Simulation summary

| Formula | Space group | Theory | Remark | Shear modulus (Hill average) [GPa] | Young's modulus (Hill average) [GPa] | Elastic constant C12 [GPa] | Poisson's ratio (Hill average) | Longitudinal speed of sound in a polycrystal [km/s] | Transverse speed of sound in a polycrystal [km/s] |
|---|---|---|---|---|---|---|---|---|---|
| MgSb2O6 | P42/mnm | r2SCAN | doubtful | 107.3 | 270.2 | 155.5 | 0.260 | 7.428 | 4.233 |